Calculated properties

Formula  Space group  Method  Result
monoclinic CuNb2O6  P21/c  r²SCAN  percentage lattice strain Δa/a at 1% volume dilatation 0.20; Δb/b (%) per 1% ΔV/V 0.35; percent change in lattice parameter c per 1% change in volume 0.45
Mg2TaMoO6  No. 146  r2SCAN+U  percentage lattice strain Δa/a at 1% volume dilatation 0.31; percent change in lattice parameter c per 1% change in volume 0.38